Simulation summary

Ca2 N2 Sr1 [P$\bar{3}$m1, #164]
functional: r2SCAN+rVV10
calculated smallest direct gap: 2.200 eV

F8 Mg1 Sr1 Zn2(0 1 0) surface [Cmmm, #65], 3.5 Å film
functional: HSEsol
calculated smallest direct gap: 5.722 eV